Calculated properties

[DFT-r2SCAN] LaRuIrGa2 (I-4m2), (100) surface, 4.4 Å film: work function φ = 3.95 eV
[DFT-PBEsol] Ba3ScSn2O9 (P-3m1), Ge replacing Sn (Ge_Sn), 1 of 6 replaced: DOS within ~0.4 eV of EF = 0.588 states/eV per atom
[DFT-r2SCAN] La3ZnIn2(110) slab (P4/mmm), slab thickness = 10.6 Å: surface energy σ = 0.80 J/m²
[DFT-PBEsol] Au4Ag7Sb (C2/m), neutral interstitial N atom (N_i), 36-atom cell, μi = μi(pure element): ΔEf = 2.95 eV
[DFT-r2SCAN] In2AlPSb2 (Cm): a = 14.47 angstrom, b-axis length = 4.361 angstrom, c-axis lattice parameter = 12.38 angstrom
[HSE12] CaNi2Cu4(100) slab (I4/mmm), slab thickness = 9.3 Å: DOS within ~0.2 eV of EF = 0.265 states/eV per atom
[DFT-HSE06] BaNiGa3 (I4mm), (100) surface, 4.4 Å film: calculated E_gap = 0.00 eV
[DFT-HSE06] NaTi5Se8 (C2/m), neutral Se vacancy (site 3 of 4), 28-atom cell, from the pure elements (remark: doubtful: it includes the strain energy of another functional's geometry): ΔEf = 3.42 eV
[DFT-PBEsol] KTeOF3 (P2_1), In replacing Te (In_Te), dopant: In, 25%: calculated maximum bandgap in the neighbourhood of the Fermi energy = 3.295 eV, calculated E_gap (HOMO-LUMO) = 0.618 eV
[rev-vdW-DF2] SrAg2GaSi (I4mm), (100) surface, 6.7 Å film: DOS within ~0.2 eV of EF = 0.563 states/eV per atom
[DFT-HSE06] Mg2YGe2 (I4/mmm), La replacing Y (La_Y), 1 of 5 replaced: substitution energy E_sub = -0.62 eV
[DFT-HSE06] In7NP6 (Cm), Ge substituting for In (site 3 of 7), 1 in 21: calculated E_gap (HOMO-LUMO) = 0.000 eV
[HSE06+D3(BJ)] Sn2Pt2S7Se (Pm): calculated maximum bandgap in the neighbourhood of the Fermi energy = 1.589 eV, calculated E_gap (HOMO-LUMO) = 1.589 eV
[DFT-r2SCAN] Cd5Se3Te2 (Cm), S substituting for Te (site 1 of 2), 1 in 6: a = 7.666 angstrom, b-axis length = 4.426 angstrom, c-axis lattice parameter = 18.23 angstrom, average bond length at the dopant site (4 nearest neighbors) = 2.561 angstrom, volume change per atom = -2.206 %
[DFT-r2SCAN] Pd6B (C2/c): a = 4.941 angstrom, b-axis length = 8.531 angstrom, c-axis lattice parameter = 9.448 angstrom
[HISS] Ga2SiSe (I-42d), (110) surface, 8.0 Å film (remark: doubtful: it includes the strain energy of another functional's geometry): surface energy σ = 0.76 J/m²
[optB88-vdW] TiRh3In2 (P4/mmm): DOS within ~0.4 eV of EF = 0.581 states/eV per atom
[PBEsol+DMFT] MgMn2Te4 (I41/amd): largest screened d-shell local moment in the paramagnetic phase = 3.955 Bohr magnetons, largest instantaneous d-shell magnetic moment = 4.060 Bohr magnetons
[LAK] akimotoite (MgSiO3) (R-3), Mo substituting for Mg, 1 in 8 (remark: doubtful: the run may have ended in a false, metastable or unconverged electronic or spin state): calculated E_gap (HOMO-LUMO) = 0.000 eV
[r²SCAN+SOC] ScAgZn2 (F-43m), (110) surface, 9.0 Å film: work function φ = 4.14 eV
[DFT-r2SCAN] Mo4GaTe4S4 (I-4m2), Cl replacing S (Cl_S), 1 of 8 replaced (remark: doubtful: it includes the strain energy of another functional's geometry): substitution energy E_sub = 0.00 eV
[DFT-r2SCAN] Ga3NAsSb(010) slab (Cm), slab thickness = 3.8 Å: mean NN distance = 2.075 angstrom, geometric slab thickness excluding atomic radii = 3.358 angstrom, shortest interatomic distance d_min = 1.854 angstrom
[HSEsol+SOC] Ba2PdCuAl6 (R-3m), La replacing Ba (La_Ba), 1 of 8 replaced: DOS within ~0.4 eV of EF = 0.257 states/eV per atom
[HSE12] Hg2As3Br (C2/c): calculated maximum bandgap in the neighbourhood of the Fermi energy = 1.679 eV, calculated E_gap (HOMO-LUMO) = 1.679 eV